{"compound": "bare Ir(111)", "system": "Mo atom (bonded to 2 O and 2 Cl, and to 2 Ir of the surface) of intact adsorbed MoO2Cl2, coverage 0.98 per nm²", "method": "r²SCAN ΔSCF on r²SCAN+rVV10 geometries", "remark": "its lab check passed, but had no case like this; partly dissociated, with a bond stretched by over 18%; its calibration, in a metal, may not carry over; at best metastable, as a reacted form is lower; less sure for a transition metal in a compound", "Mo 3d5/2 binding energy (referenced to the Fermi level, calibrated to one measured line) [eV]": 229.61}
{"compound": "third intermediate in the aqueous cleavage of the Si-N bond of Si(NH2)2F-NHSiH3 (a cluster model of silicon nitride) by water", "system": "6 further explicit waters, in pure water, associative path; at this point: adduct", "method": "ωB97M-V/SMD//B3LYP-D4", "Wiberg bond index of the Si–N bond to the leaving group": 0.77, "IAO partial charge of the central Si [e]": 1.80, "partial charge on the leaving nitrogen from intrinsic atomic orbital analysis [e]": -1.18, "WBI(Si–O, new bond)": 0.67}
{"compound": "amorphous InGaZnO4 of low density (5.53 g/cm³)", "system": "H atom (of a hydroxyl; nearest O at 0.982 and 1.74 Å; its O has Ga at 2.09 Å (which has 5 O), In at 2.32 Å (5 O), In at 2.49 Å (6 O)) at interstitial H (charge -1; as a hydroxyl; nearest metals Ga at 2.6 Å, Ga at 2.7 Å, Zn at 2.8 Å, In at 2.9 Å and In at 3.0 Å)", "method": "HSE06 on r²SCAN geometries", "remark": "such values missed their lab check, which had only other elements; a learned potential made the glass; metals trap two of the electrons, and in HSE06 such forms are almost never as stable as charge +1; includes a lasting rearrangement of the glass", "C_Q (e²qQ/h) of ²H [MHz]": 0.239, "EFG tensor asymmetry": 0.02}
{"compound": "anosovite-type Ta3N5", "system": "titanium dopant on a tantalum site, Wyckoff position 4c, coordinated by 6 N at an average distance of 2.08 Å", "method": "DD-RSH-CAM", "remark": "less sure for a partly filled d or f shell; this method missed its lab check", "(1−/3+) transition level above the valence band [eV]": 1.07, "(1−/3+) transition level below the conduction band [eV]": 1.23}
{"compound": "gas-phase reaction MnF3 → MnF2 + F", "method": "a collision-limit estimate on ωB97M-V//PBE0-D3(BJ)", "remark": "not checked against measurements", "log10 k∞ (s⁻¹), upper bound, 200 °C": -18.1, "log10 k∞ (s⁻¹), upper bound, 300 °C": -12.2, "log10 k∞ (s⁻¹), upper bound, 400 °C": -8.0}
{"compound": "pair of neutral P and Pt atoms in vacuum", "system": "lowest-lying state found, rV(r)/(Z_1Z_2) in atomic units", "method": "scalar-relativistic r²SCAN", "remark": "not checked against measurements", "screening function χ at an internuclear separation of 0.25 Å": 0.160, "screening function χ at an internuclear separation of 0.3 Å": 0.123, "screening function χ at an internuclear separation of 0.35 Å": 0.0965, "screening function χ at an internuclear separation of 0.4 Å": 0.0766, "screening function χ at an internuclear separation of 0.45 Å": 0.0611, "screening function χ at an internuclear separation of 0.5 Å": 0.0490}
{"compound": "gas-phase dissociation SiH2(NHMe2)⁺ → SiH2 + HNMe2⁺", "method": "ωB97M-V//ωB97X-D3(BJ)", "remark": "not checked against measurements", "dissociation energy at 0 K [eV]": 2.78}
{"compound": "bond cleavage in adsorbed Si2H6 yielding SiH3SiH2* + H* on the Mo/Si termination of tetragonal MoSi2(110)", "method": "rev-vdW-DF2", "remark": "this method missed its lab check; it probably has a faster way to split", "apparent activation barrier, referenced to the gas-phase reactant [eV]": -1.32}